crystal; space group; system; functional; remark; result
CuAgSi; P63/mmc; -; r2SCAN; -; formation energy per atom 0.26 eV/atom
(S6)(As4O6); R-3m, rhombohedral; (11-20) surface plane; r²SCAN+rVV10; -; surface energy per unit area 0.17 J/m²
Li4NbO4; P2/c, monoclinic; wavelength: 633, thickness: 10; r2SCAN; -; "colour coordinate a* 18; b* value -9; C* 20; total solar absorptance of a smooth, flat surface 71 %; light transmittance τv of a layer of thickness 10 nm under daylight illumination 95 %; hyperbolic window width ΔE 0.27 eV"
KAuAl2Te4; I4_1/acd, tetragonal; -; r2SCAN; -; K0 23 GPa
Ba4BiNSe; I4mm, tetragonal; (103) surface plane; r2SCAN; may be polar; surface energy per unit area 0.55 J/m²
TlMnBr3; Pnma, orthorhombic; -; HSEsol; -; calculated electronic band gap 4.19 eV
Mg9HfV3O14; Pm, monoclinic; -; Slack's formula on r²SCAN+U's elastic constants; -; κ_lat at 300 K from Slack's equation 10.5 W/mK
Ru6Ag7Ge2Si3; P4/mmm, tetragonal; -; r2SCAN; -; net magnetization 0.00 μB/atom